Computed values

Crystal & System & Functional & Remark & Result \\
\hline
regular Si-Si bond near the Si4O5N2/Si(001) interface & 1.0 Å into the Si from interface 1, total charge 0, reaction: Si-Si + H2 → Si-H + H-Si & r2SCAN + harmonic transition-state theory & one path at one site in one model; only H's modes are counted; no tunnelling; not checked against measurements & KIE (kH/kD) of the forward reaction at 125 °C 2.3; KIE (kH/kD) of the forward reaction at 400 °C 2.2; kinetic isotope effect on the reverse rate constant, kH/kD, at 125 °C 2.5; kinetic isotope effect on the reverse rate constant, kH/kD, at 400 °C 1.9 \\
zinc blende AlN with Zn on 8.33% of the cation sites and Ti on 8.33% of the cation sites & stress-free, one quasi-random Al40Zn4Ti4N48 cell & r2SCAN & not checked against measurements & energy relative to the wurtzite phase 28.4 meV per formula unit \\
gas-phase reaction Si(CH3)3(OCH3) + Si(NH2)(OSiH3)3 → Si(CH3)3(NHSi(OSiH3)3) + CH3OH & second reactant: a molecular model of an amino group on oxide; surface modeled: silicon oxynitride & transition-state theory with Eckart tunneling on ωB97M-V//ωB97X-D3(BJ) & not checked against measurements & log10 of the reaction efficiency k/k_coll at 100 °C in the high-pressure limit -28.3; log10 of the reaction efficiency k/k_coll at 200 °C in the high-pressure limit -24.3; log10 of the reaction efficiency k/k_coll at 300 °C in the high-pressure limit -21.6; log10 of the reaction efficiency k/k_coll at 400 °C in the high-pressure limit -19.7 \\
uncovered Rh(111) surface & reaction Me* + H* → CH4 (ligand's removal by adsorbed hydrogen; following CH4 → Me* + H*), 0.99 nm² simulation cell & rev-vdW-DF2//r2SCAN+rVV10 & not checked against measurements; its electronic state is in doubt; r2SCAN+rVV10's magnetism here may be an artefact; the reference surface isn't in its lowest form & activation energy Ea 0.54 eV; activation energy of the reverse reaction starting from the adsorbed products 0.62 eV \\